{"formula": "dissociation of Mo(NH3)(CO)6* into Mo(NH3)(CO)5* and CO* on Mo/N-terminated β-Mo2N(001)", "xc": "optB88-vdW//rev-vdW-DF2", "remark": "the same calculation in rev-vdW-DF2 missed its lab check; the path may rise further; only an estimate, as no saddle converged", "activation barrier relative to the adsorbed reactant [eV]": 0.01}